{"compound": "AgMg31Ti7NbN32", "space_group": "P1, triclinic", "method": "r2SCANh", "formation energy [eV per atom]": -1.13}
{"compound": "Sr23HgZr4O32", "space_group": "Amm2, orthorhombic", "method": "PBE0", "formation energy [eV per atom]": -2.91}
{"compound": "Zr13Nb3N16", "space_group": "P-6m2, hexagonal", "method": "r²SCAN", "formation energy [eV per atom]": -1.79}
{"compound": "KHf4N5", "space_group": "R-3m, rhombohedral", "method": "r²SCAN", "formation energy [eV per atom]": -1.71}
{"compound": "V5O9", "space_group": "C2/m, monoclinic", "method": "r²SCAN", "formation energy [eV per atom]": -2.52, "experiment": "V5O9 (P-1): formation enthalpy = -3380.4 kJ/mol (298 K)"}
{"compound": "Y11Ga20SbO48", "space_group": "C2, monoclinic", "method": "r2SCANh", "formation energy [eV per atom]": -2.75}
{"compound": "Sr3LaAl8Th4O24", "space_group": "R32, rhombohedral", "method": "r2SCAN+U", "formation energy [eV per atom]": -3.59}
{"compound": "KIn2AsSe2", "space_group": "R3m, rhombohedral", "method": "r2SCAN+rVV10", "formation energy [eV per atom]": -0.64}
{"compound": "Er3RhB4", "space_group": "Pmmm, orthorhombic", "method": "r²SCAN", "formation energy [eV per atom]": -0.71}
{"compound": "NaBaHfSbO6", "space_group": "F-43m, cubic", "method": "HSE", "formation energy [eV per atom]": -2.53}
{"compound": "Ca3Ir4Ge13", "space_group": "Pm-3n, cubic", "method": "r²SCAN", "formation energy [eV per atom]": -0.42}
{"compound": "Ba2Si3O8", "space_group": "P21", "method": "r²SCAN", "formation energy [eV per atom]": -3.20, "experiment": "Ba2Si3O8 (P21/c): formation enthalpy = -965.4 kcal/mol, or -3.22 eV/atom (298 K)"}
{"compound": "In4AlAs5", "space_group": "I-4m2, tetragonal", "method": "HSE", "formation energy [eV per atom]": -0.39}
{"compound": "Y2TeO6", "space_group": "P321, trigonal", "method": "HSE", "formation energy [eV per atom]": -2.64}
{"compound": "LiRh3O6", "space_group": "Pnnm, orthorhombic", "method": "r²SCAN", "formation energy [eV per atom]": -1.09}
{"compound": "FeNiB2", "space_group": "Pmmn", "method": "r²SCAN", "formation energy [eV per atom]": -0.26}
{"compound": "Hf3Ge7TcSiF32", "space_group": "Pm, monoclinic", "method": "r2SCAN+rVV10", "formation energy [eV per atom]": -2.89}
{"compound": "strontium dioxide (SrO2)", "space_group": "C2/c, monoclinic", "method": "r²SCAN", "formation energy [eV per atom]": -2.10, "experiment": "SrO2 (I4/mmm): formation enthalpy = -156.4 kcal/mol, or -2.261 eV/atom (single crystal, 298 K)"}
{"compound": "Li3Ag4Cd6In7S20", "space_group": "I-4, tetragonal", "method": "r²SCAN", "formation energy [eV per atom]": -0.79}
{"compound": "Sr5Cr2N6", "space_group": "C2/c, monoclinic", "method": "r²SCAN", "formation energy [eV per atom]": -0.97}
{"compound": "Ca3Au4(BF4)2F24", "space_group": "P3, trigonal", "method": "r2SCAN+rVV10", "formation energy [eV per atom]": -2.15}
{"compound": "Na2SnO3", "space_group": "Cmcm", "method": "r²SCAN", "formation energy [eV per atom]": -1.76, "experiment": "Na2SnO3 (phase not stated): formation enthalpy = -276 kcal/mol (298 K)"}
{"compound": "Ag3ScSb2S6", "space_group": "R-3, rhombohedral", "method": "r2SCAN+rVV10", "formation energy [eV per atom]": -0.58}
{"compound": "Ca4CdO5", "space_group": "C2/m, monoclinic", "method": "r²SCAN", "formation energy [eV per atom]": -2.84}